Formula, Symmetry, Case, Method, Remark, Result
cubic perovskite BaMoO3, -, -, DFT-PBEsol, -, electronic density of states near the Fermi level (within about 0.2 eV) 0.363 states/eV per atom
rock-salt SnAs, Fm-3m, at 2 GPa, PBE+D3(BJ), -, V/N 22.8 Å^3/atom
Mg5Co9Sb7, P-6, -, PET-OMat-S (machine-learned potential), without LO-TO splitting, top zone-centre optical mode 275 cm^-1
InGaSSe, -, 2D form, DFT-r2SCAN, -, electron effective mass 0.22 m₀
ordered Sn0.125Si0.875, "P-43m, no. 215", "(001) plane strained biaxially by +1%, remaining dimensions unchanged", GFN1-xTB (tight binding), without LO-TO splitting, top zone-centre optical mode 423 cm^-1
Sr2Zr2Bi3Cl3, "Amm2, no. 38", -, PET-OMat-S (machine-learned potential), without LO-TO splitting, top zone-centre optical mode 253 cm^-1
PbTiO3, R3m, -1% uniaxial strain along [0001], PBEsol0, -, calculated min. direct gap 4.032 eV
MgZnGe2O6, "R3, no. 146", -, DFT-PBE, -, direction-averaged hole mass mh (harmonic mean) 2.181 m₀